Simulation summary

| Compound | Space group | Case | Functional | Remark | Result |
|---|---|---|---|---|---|
| zinc-blende GaAs | F-43m | Mg on Ga's site next to a vacancy of As, charge -2 | r2SCAN | such values missed their lab check, which had only other elements; one k-point can split like atoms by about 0.3 eV | initial-state Ga 2p binding-energy shift from the perfect crystal (one atom 2.3 Å from the defect's centre) -0.91 eV; initial-state Ga 2p binding-energy shift from the perfect crystal (one atom 2.6 Å from the defect's centre) 0.09 eV; initial-state Ga 2p binding-energy shift from the perfect crystal (one atom 2.7 Å from the defect's centre) -0.15 eV; initial-state Ga 2p binding-energy shift from the perfect crystal (one atom 4.2 Å from the defect's centre, the lower in value of 2 sorts there) -0.62 eV; initial-state Ga 2p binding-energy shift from the perfect crystal (one atom 4.2 Å from the defect's centre, the higher in value of 2 sorts there) -0.54 eV; initial-state Ga 2p binding-energy shift from the perfect crystal (one atom 4.3 Å from the defect's centre) -0.61 eV |
| gallium monophosphide | - | substitutional Se impurity at the P site (Se_{P}), net charge +1 e | r2SCAN | such values missed their lab check, which had only other elements; one k-point can split like atoms by about 0.3 eV | initial-state Ga 2p binding-energy shift from the perfect crystal (mean over 4 atoms 2.5 Å from the defect's centre) 0.69 eV; initial-state P 2p binding-energy shift from the perfect crystal (mean over 11 atoms 3.9 Å from the defect's centre) 0.33 eV |